Computed values

At the Boltzmann equation in the hybrid HSE06+D3 level, BaSn2P2 (space group #166) (remark: without scattering by electrons) shows a ratio of the best direction's lattice thermal conductivity to the worst's at 300 K by the Boltzmann equation in HSE06 of 1.24, a lattice thermal conductivity in its worst direction at 300 K by the Boltzmann equation in HSE06 of 8.22 W/(m K) and a mean lattice thermal conductivity in HSE06 at 300 K of 9.55 W/(m K). According to r²SCAN+U, RbNaCoO3 (space group #15) has a shear modulus of 32 GPa and a Young's modulus of 82 GPa. According to r2SCAN, LiMgAs (space group #216) has a formation energy of -0.89 eV per atom. At the r²SCAN, for the best-conducting or the mean polarisation level, InSn3 (space group #139) shows an energy of the lowest plasmon for the best-conducting or the mean polarisation of 12.72 eV. At the r2SCAN level, LaAgO3 (space group #62) shows a shear modulus of 40 GPa and a Young's modulus of 107 GPa. At the a fit to the RPA's screening (on r²SCAN's bands) level, Pb15TiO17 (space group #25) shows an inverse range of the screening of 1.24 Å⁻¹. At the r2SCAN level, Mg4PdGa2 (space group #65) shows a magnetic moment of 0.00 μB per atom. At the Boltzmann equation in r²SCAN level, BaSrGdBiO6 (space group P-1) (remark: without scattering by spins) shows a ratio of the best direction's lattice thermal conductivity to the worst's at 300 K by the Boltzmann equation in r2SCAN of 1.16, a lattice thermal conductivity in r2SCAN at 300 K in the worst direction of 1.85 W/(m K) and a mean lattice thermal conductivity at 300 K by the Boltzmann equation in r2SCAN of 1.99 W/(m K).